We ran hybrid DFT (HSE06) on In at the Sr position (6-fold site) in Sr3SiO5 (P4/ncc) (1 in 12) and found that its substitutional energy is 4.59 eV.